Within harmonic transition-state theory on r2SCAN+rVV10//rev-vdW-DF2, the reaction ZrCpCl* → ZrCl* + (Cp)* on Si-terminated ZrSi2(021) (axes c < a < b) (remark: the same calculation in rev-vdW-DF2 missed its lab check on barriers; DFT didn't follow the whole path) is found to have a log10 k_fwd (s⁻¹) at 200 °C of -5.6, a log10 k_fwd (s⁻¹) at 300 °C of -2.2, a log10 k_fwd (s⁻¹) at 400 °C of 0.2 and a log₁₀(k_−1/s⁻¹), reverse step, per site with θ = 1 for each reacting adsorbate, T = 300 °C of 6.6.
An O atom (bonded to 4 In at 2.06 to 2.44 Å) in non-crystalline In–Ga–Zn oxide with [In]:[Ga]:[Zn] = 5:1:6 (defect-free, quenched sample 2) was studied in LAK on r2SCAN geometries (remark: such values missed their lab check; a learned potential made the glass), where its C_Q(¹⁷O) equals -1.20 MHz.
The reaction Hf* + 4 F* + HCOOH(g) → Hf vacancy + HfF3(HCOO)(g) + HF(g) at a top Hf atom (originally bonded to already come out onto the surface, 6.3 Å from its site, and has 6 F) on fluorine-terminated m-HfO2(-111) with a F surface density of 18.3 nm⁻² (in a rebuilt form of the surface, 1.31 nm² cell) was studied in r2SCAN+rVV10 (remark: this method missed its lab check on which materials etch; the surface has many rebuilt forms, and lower ones may exist; the surface is metastable, as it has a lower form), where its overall reaction energy per removed atom equals 3.03 eV.
C6* (chain) → CCCCC* + C* on Si-terminated CoSi2(111) (chain-C6: a chain of bare carbon atoms) was studied in optB88-vdW//rev-vdW-DF2 (remark: the same calculation in rev-vdW-DF2 missed its lab check; the surface itself rearranges), where its energy barrier for the surface reaction from the adsorbed initial state equals 1.19 eV.